compound, symmetry, case, functional, remark, result
zinc oxide, P63mc, "WZ phase, relaxed [0001] tensile test, constant P = −2 GPa, σ and ε referenced to the hydrostatic state", RPBE, -, "σ_true (tension, ε = 11.9%) 14.5 GPa; σ_true (tension, ε = 12.5%) 14.0 GPa"
copper, Fm-3m, "under uniaxial tension along [211], all other stress components relaxed", RPBE, past the first instability in r2SCAN, "σ_true (tension, ε = 10%) 9.51 GPa; σ_true (tension, ε = 12.5%) 10.6 GPa; σ_true (tension, ε = 15%) 11.3 GPa; σ_true (tension, ε = 17.5%) 11.7 GPa; σ_true (tension, ε = 20%) 11.8 GPa; σ_true (tension, ε = 22.5%) 11.6 GPa"